Calculated properties

a learned potential, quasi-harmonic to first order, on a structure that the potential relaxed and DFT didn't run on oP10-CrB₄ finished: thermal expansion coefficient along the c axis at room temperature from a machine-learned potential = 5.8 ×10⁻⁶ K⁻¹
a learned potential, quasi-harmonic to first order, on a structure that the potential relaxed and DFT didn't run on TiIrGe (Pnma) finished: thermal expansion coefficient along the c axis at room temperature from a machine-learned potential = 12.2 ×10⁻⁶ K⁻¹